| crystal | space group | system | method | calculated band gap [eV] |
|---|---|---|---|---|
| Li3PSe4 | Pmn21 | at 3 GPa | evGW0@r²SCAN | 3.7 |
| YTaN2 | R-3m, No. 166 | - | BLYP | 0.0 |